Simulation summary

[r²SCAN] orthorhombic LaCoGe2 (Cmcm): mean Bader basin volume (La) = 21.6 Å³, mean Bader basin volume (Co) = 14.5 Å³, mean Bader basin volume (Ge) = 20.8 Å³
[r²SCAN] orthorhombic Sc3Mg2Zr3 (Immm): mean Bader basin volume (Sc) = 15.4 Å³, mean Bader basin volume (Mg) = 17.0 Å³, mean Bader basin volume (Zr) = 36.0 Å³
[r²SCAN] hexagonal Sc3CoGa5 (P-62m): mean Bader basin volume (Sc) = 11.6 Å³, mean Bader basin volume (Co) = 16.5 Å³, mean Bader basin volume (Ga) = 19.8 Å³
[r²SCAN] orthorhombic Mg3Pt2Ge3 (Cmcm): mean Bader basin volume (Mg) = 6.3 Å³, mean Bader basin volume (Pt) = 28.7 Å³, mean Bader basin volume (Ge) = 22.0 Å³
[r²SCAN] monoclinic Cs3Rb2UO6 (C2/m): mean Bader basin volume (Cs) = 34.1 Å³, mean Bader basin volume (Rb) = 25.9 Å³, mean Bader basin volume (U) = 14.2 Å³, mean Bader basin volume (O) = 16.8 Å³
[r²SCAN] orthorhombic MnNi2 (Cmcm): mean Bader basin volume (Mn) = 10.6 Å³, mean Bader basin volume (Ni) = 12.0 Å³
[r²SCAN] hexagonal Ce3Ni13B2 (P6/mmm): mean Bader basin volume (Ce) = 17.9 Å³, mean Bader basin volume (Ni) = 12.3 Å³, mean Bader basin volume (B) = 7.6 Å³
[r²SCAN] monoclinic Sr8Mn3N9 (P2_1/c): mean Bader basin volume (Sr) = 18.9 Å³, mean Bader basin volume (Mn) = 15.8 Å³, mean Bader basin volume (N) = 18.3 Å³
[r²SCAN] monoclinic Ba4B8TeO19 (Cc): mean Bader basin volume (Ba) = 23.4 Å³, mean Bader basin volume (B) = 1.3 Å³, mean Bader basin volume (Te) = 8.6 Å³, mean Bader basin volume (O) = 13.3 Å³
[r²SCAN] Hg2CdO2(SeO4) (P-1): mean Bader basin volume (Hg) = 22.1 Å³, mean Bader basin volume (Cd) = 14.4 Å³, mean Bader basin volume (Se) = 8.4 Å³, mean Bader basin volume (O) = 14.7 Å³
[r²SCAN] tetragonal CaSnF4 (P4/mmm): mean Bader basin volume (Ca) = 11.7 Å³, mean Bader basin volume (Sn) = 18.6 Å³, mean Bader basin volume (F) = 14.7 Å³
[r2SCAN+rVV10] rhombohedral GeP (R3m): mean Bader basin volume (Ge) = 18.0 Å³, mean Bader basin volume (P) = 25.9 Å³
[r²SCAN] Y2Ge2Bi (P4/mbm): mean Bader basin volume (Y) = 17.1 Å³, mean Bader basin volume (Ge) = 26.8 Å³, mean Bader basin volume (Bi) = 33.7 Å³
[r²SCAN] Ba4Sn5Ge2 (P2/m): mean Bader basin volume (Ba) = 30.2 Å³, mean Bader basin volume (Sn) = 38.5 Å³, mean Bader basin volume (Ge) = 30.6 Å³
[r²SCAN] orthorhombic Mn5PdPt4 (Pmmm): mean Bader basin volume (Mn) = 10.5 Å³, mean Bader basin volume (Pd) = 17.4 Å³, mean Bader basin volume (Pt) = 19.3 Å³
[r²SCAN] orthorhombic SrMnOS (Cmc2_1): mean Bader basin volume (Sr) = 18.3 Å³, mean Bader basin volume (Mn) = 13.5 Å³, mean Bader basin volume (O) = 16.7 Å³, mean Bader basin volume (S) = 32.0 Å³
[r²SCAN] MnPdPt2 (I4/mmm): mean Bader basin volume (Mn) = 10.0 Å³, mean Bader basin volume (Pd) = 14.8 Å³, mean Bader basin volume (Pt) = 17.5 Å³
[r²SCAN] monoclinic K3LiAuO4 (C2/c): mean Bader basin volume (K) = 19.2 Å³, mean Bader basin volume (Li) = 2.8 Å³, mean Bader basin volume (Au) = 20.0 Å³, mean Bader basin volume (O) = 16.6 Å³
[r²SCAN] monoclinic Ba2LaZrO6 (C2/m): mean Bader basin volume (Ba) = 24.2 Å³, mean Bader basin volume (La) = 17.8 Å³, mean Bader basin volume (Zr) = 10.0 Å³, mean Bader basin volume (O) = 15.3 Å³
[r²SCAN] monoclinic K2CoPt2S4 (C2/m): mean Bader basin volume (K) = 22.3 Å³, mean Bader basin volume (Co) = 12.9 Å³, mean Bader basin volume (Pt) = 22.6 Å³, mean Bader basin volume (S) = 26.7 Å³
[r²SCAN] tetragonal Hf4CoP (P4/mcc): mean Bader basin volume (Hf) = 17.2 Å³, mean Bader basin volume (Co) = 18.1 Å³, mean Bader basin volume (P) = 19.8 Å³
[r2SCAN+U] monoclinic Ba2ZnFe2F14 (Pc): mean Bader basin volume (Ba) = 23.0 Å³, mean Bader basin volume (Zn) = 8.2 Å³, mean Bader basin volume (Fe) = 6.9 Å³, mean Bader basin volume (F) = 13.7 Å³
[r2SCAN+rVV10] rhombohedral FrPaBr6 (R-3m): mean Bader basin volume (Fr) = 49.1 Å³, mean Bader basin volume (Pa) = 18.8 Å³, mean Bader basin volume (Br) = 40.9 Å³
[r2SCAN+rVV10] orthorhombic Sc2Te3 (Fdd2): mean Bader basin volume (Sc) = 12.0 Å³, mean Bader basin volume (Te) = 43.0 Å³